crystal; symmetry; case; functional; remark; volume [A^3/atom]
CdMg3S3Se; No. 25; -; r²SCAN; -; 24.2
MoV2C2; No. 166; -; HSE06; -; 10.5
AgCu2VSe4; No. 111; -; PET-OMAD-S (machine-learned potential); -; 22.9
CaZnSi; Cmcm; -; PET-OMat-S (machine-learned potential); -; 21.1
LiBrF6; No. 166; -; PBEsol; doubtful: two programs disagree under PBEsol; 16.9
Mg2Y2Cu2As3P; No. 8; -; PBEsol; -; 19.6
RbBaBi; No. 194; -; AM05; -; 41.6
Ge2Sn4Se5Te; P3m1; -1.5% biaxial strain in the (11-20) plane; SevenNet-l3i5 (machine-learned potential); -; 27.1